First-principles data

HfPtSi2 (Pmc21), gold-on-platinum substitution (Au_Pt), -1.2% biaxial strain in the (010) plane (indexed on the ordered cell), 25% Au doping by DFT-LDA (remark: doubtful: the average over energy may be far from the value at the Fermi level itself, and can even change the other way) => density of states within about 0.4 eV of the Fermi energy 0.476 states/eV per atom
Bi3GeSbSe7 (P3m1), neutral interstitial antimony (Sb_i), supercell size: 36 atoms, reference: pure elements by revTPSS (remark: doubtful: it includes the strain energy of another functional's geometry) => formation energy 2.54 eV
MgZn3SnSiO8 (R3m) by DFT (PBEsol) => mean clamped-ion dielectric constant 4.332, mean long-wavelength refractive index 2.081, refractive index difference ne − no 0.023
ordered Hf0.5Ti0.5N (P-6m2) by DFT (PBEsol) => single-crystal elastic constant C13 131.7 GPa, single-crystal elastic constant C33 610.4 GPa, single-crystal elastic constant C44 110.3 GPa, ν_VRH 0.261, polycrystalline longitudinal sound velocity 6.982 km/s, transverse acoustic velocity vT in polycrystalline form 3.971 km/s